First-principles data

[r²SCAN with HSE06's opening] a-SiO2/largely crystalline HfO2 stack with a dipole layer of 75% Li/25% Al oxide (remark: a learned potential made the glass): calculated VBM-to-CBM gap of the slab = 4.957 eV